Calculated properties

Formula & Space group & Case & Method & Result \\
\hline
Sr2Ru2GeSi & P4mm & (001) surface, ending in Sr over Ge and, on the other side, ending in Sr over Si & DFT (r2SCAN) & mean surface excess energy per unit area 0.25 J m-2; average tensile surface stress (τ$_{11}$ + τ$_{22}$)/2 0.6 N/m \\
URh2Ge2 & I4/mmm & (101) surface, ending in Rh over Ge and, on the other side, ending in U over Rh & DFT (r2SCAN) & mean surface excess energy per unit area 1.51 J m-2; average tensile surface stress (τ$_{11}$ + τ$_{22}$)/2 0.8 N/m \\
La$_{6}$SiP$_{2}$Se$_{3}$ & C2/m, no. 12 & (001) slab, top layer P, then La, Se, La and P and, on the other side, top layer La, then Se, La and Si & r2SCAN+rVV10 & mean surface excess energy per unit area 1.42 J m-2; average tensile surface stress (τ$_{11}$ + τ$_{22}$)/2 0.0 N/m \\
Al$_{8}$ScCa$_{3}$ & R3m, no. 160 & (10$\bar{1}$1) slab, top layer Ca, then 3 Al, Ca, Al and Sc and, on the other side, top layer Al, then Ca, 3 Al and Sc & DFT (r2SCAN) & mean surface excess energy per unit area 1.04 J m-2; average tensile surface stress (τ$_{11}$ + τ$_{22}$)/2 1.1 N/m \\
Al$_{2}$Eu & Fd$\bar{3}$m, no. 227 & (111) slab, top layer Al, then Eu and, on the other side, top layer Eu, then 3 Al & DFT (r2SCAN) & mean surface excess energy per unit area 1.12 J m-2; average tensile surface stress (τ$_{11}$ + τ$_{22}$)/2 1.2 N/m \\
GaAu$_{2}$Y & P6$_{3}$/mmc, no. 194 & (0001) slab, top layer half a plane of Au, then Ga and, on the other side, top layer half a plane of Au, then Y & DFT (r2SCAN) & mean surface excess energy per unit area 1.17 J m-2; average tensile surface stress (τ$_{11}$ + τ$_{22}$)/2 1.4 N/m \\
antiperovskite Fe3SnC & Pm-3m & (110) surface, ending in FeSnC over 2 Fe and, on the other side, ending in 2 Fe over FeSnC & DFT (r2SCAN) & mean surface excess energy per unit area 1.75 J m-2; average tensile surface stress (τ$_{11}$ + τ$_{22}$)/2 0.6 N/m \\
Cu2SiTe3 & Imm2 & (011) surface, ending in Te over Si and, on the other side, ending in Cu over Te and Cu & r2SCAN+rVV10 & mean surface excess energy per unit area 0.57 J m-2; average tensile surface stress (τ$_{11}$ + τ$_{22}$)/2 0.0 N/m \\
antiperovskite Mn3RhN & Pm-3m & (111) surface, ending in Mn3Rh over N and, on the other side, ending in N over Mn3Rh & DFT (r2SCAN) & mean surface excess energy per unit area 1.91 J m-2; average tensile surface stress (τ$_{11}$ + τ$_{22}$)/2 0.8 N/m \\
Au$_{4}$La$_{2}$GeSi$_{3}$ & P$\bar{4}$m2, no. 115 & (001) slab, top layer La, then Si and, on the other side, top layer Au, then GeSi & DFT (r2SCAN) & mean surface excess energy per unit area 1.38 J m-2; average tensile surface stress (τ$_{11}$ + τ$_{22}$)/2 0.7 N/m \\
SnGaPdIrSr & P4/nmm, no. 129 & (001) slab, top layer half a plane of Sr, then Ir and, on the other side, top layer half a plane of Sr, then Sn & DFT (r2SCAN) & mean surface excess energy per unit area 1.16 J m-2; average tensile surface stress (τ$_{11}$ + τ$_{22}$)/2 0.3 N/m \\
La$_{8}$Ge$_{3}$Se$_{5}$ & R$\bar{3}$m, no. 166 & (01$\bar{1}$2) slab, top layer La$_{4}$GeSe$_{3}$, then La$_{4}$Ge$_{2}$Se$_{2}$ and, on the other side, top layer La$_{4}$Ge$_{2}$Se$_{2}$, then La$_{4}$GeSe$_{3}$ & r2SCAN+rVV10 & mean surface excess energy per unit area 0.77 J m-2; average tensile surface stress (τ$_{11}$ + τ$_{22}$)/2 0.9 N/m \\
Cu$_{3}$AsSeS$_{3}$ & Cm, no. 8 & (110) slab, top layer Se, then Cu and, on the other side, top layer Cu, then S and Cu & DFT (r2SCAN) & mean surface excess energy per unit area 0.45 J m-2; average tensile surface stress (τ$_{11}$ + τ$_{22}$)/2 -0.3 N/m \\
Al$_{9}$Pd$_{2}$Sr & I4$_{1}$/amd, no. 141 & (100) slab, top layer SrPdAl, then 2 Al and, on the other side, top layer 2 Al, then 2 Al and Pd & DFT (r2SCAN) & mean surface excess energy per unit area 0.92 J m-2; average tensile surface stress (τ$_{11}$ + τ$_{22}$)/2 2.8 N/m \\
AlCu$_{2}$Se$_{2}$S & Cc, no. 9 & (010) slab, top layer CuSe, then CuSe and, on the other side, top layer AlSeS, then Cu & DFT (r2SCAN) & mean surface excess energy per unit area 0.48 J m-2; average tensile surface stress (τ$_{11}$ + τ$_{22}$)/2 0.3 N/m \\
ScTi2N3 & Immm & (011) surface, ending in Sc over N and, on the other side, ending in N over Ti, N and Ti & DFT (r2SCAN) & mean surface excess energy per unit area 2.60 J m-2; average tensile surface stress (τ$_{11}$ + τ$_{22}$)/2 1.5 N/m \\
Pt3In7 & Im-3m & (100) surface, ending in PtIn4 over 2 In and, on the other side, ending in Pt4In4 over PtIn4 & DFT (r2SCAN) & mean surface excess energy per unit area 1.15 J m-2; average tensile surface stress (τ$_{11}$ + τ$_{22}$)/2 0.1 N/m \\
Mg$_{23}$La$_{6}$C & Fm$\bar{3}$m, no. 225 & (100) slab, top layer 4 Mg, then 4 Mg and La and, on the other side, top layer La$_{4}$Mg$_{3}$C, then 4 Mg & DFT (r2SCAN) & mean surface excess energy per unit area 0.84 J m-2; average tensile surface stress (τ$_{11}$ + τ$_{22}$)/2 0.5 N/m \\
Co$_{4}$MgSc$_{5}$ & P4/mmm, no. 123 & (001) slab, top layer Sc, then Co and, on the other side, top layer Mg, then Sc & DFT (r2SCAN) & mean surface excess energy per unit area 0.95 J m-2; average tensile surface stress (τ$_{11}$ + τ$_{22}$)/2 0.5 N/m \\
As$_2$CuYZn(10-13) surface & P3m1 & outermost layer ZnAs, subsurface Y and, on the other side, outermost layer CuAs, subsurface Y & DFT (r2SCAN) & mean surface excess energy per unit area 0.69 J m-2; average tensile surface stress (τ$_{11}$ + τ$_{22}$)/2 0.1 N/m \\
Al$_{2}$Sr$_{3}$Ge$_{2}$ & Immm, no. 71 & (011) slab, top layer Sr, then Sr and Ge and, on the other side, top layer Sr, then Ge & DFT (r2SCAN) & mean surface excess energy per unit area 0.89 J m-2; average tensile surface stress (τ$_{11}$ + τ$_{22}$)/2 0.4 N/m \\
half-Heusler PtTiGe & F$\bar{4}$3m, no. 216 & (111) slab, top layer Ge, then Pt and, on the other side, top layer Ti, then Pt & DFT (r2SCAN) & mean surface excess energy per unit area 1.77 J m-2; energy separation of unfilled surface states below the conduction-band bottom 0.40 eV; average tensile surface stress (τ$_{11}$ + τ$_{22}$)/2 -0.4 N/m \\
RhSbO$_{4}$ & I4$_{1}$md, no. 109 & (101) slab, top layer Sb, then O and, on the other side, top layer O, then RhO$_{2}$ & DFT (r2SCAN) & mean surface excess energy per unit area 1.89 J m-2; average tensile surface stress (τ$_{11}$ + τ$_{22}$)/2 0.5 N/m \\
MnMg$_{4}$Te$_{4}$Se & I$\bar{4}$, no. 82 & (110) slab, top layer half a plane of Mg, then Te & r2SCAN+rVV10 & mean surface excess energy per unit area 0.64 J m-2; filled surface-state level above E$_{v}$ 0.44 eV; energy separation of unfilled surface states below the conduction-band bottom 0.26 eV; average tensile surface stress (τ$_{11}$ + τ$_{22}$)/2 0.4 N/m \\